Computed values

A Zn atom (bonded to 3 O; to 4 O without the defect; 2.35 Å from the defect) at an O vacancy holding one H (charge +1; as H on metal; the missing O was bonded to 2 In, 1 Ga and 1 Zn; nearest metals Ga at 1.8 Å, In at 2.2 Å, In at 2.3 Å, Zn at 2.4 Å and In at 3.6 Å) in a-InGaZnO4 (cooling rate 270 K/ps) was studied in r²SCAN (remark: such values missed their lab check; a learned potential made the glass), where its C_Q (e²qQ/h) of ⁶⁷Zn equals 47.0 MHz and its ηQ equals 0.16.